First-principles data

Task: estimate the PBEsol ΔSCF on r2SCAN+rVV10 geometries result for a surface Ta atom (bonded to 3 N, and to N and F of the adsorbate; 0.3 Å above the adsorbate-free surface's top heavy atom) beside reacted NF3 (split into N (on Ta) and 3 × F (on Ta)) on clean, distorted cubic TaN(100) surface (areal coverage of 0.65 per square nanometer) (remark: its lab check passed, but had no case like this; the thin slab distorts; the surface is metastable, as it has a lower form; the slab is probably too thin, so it may be 0.4 eV off; its calibration, in a metal, may not carry over; other products may be lower).
Answer: Ta 4f7/2 core-level binding energy relative to E_F (calibrated against one experimental peak) 24.60 eV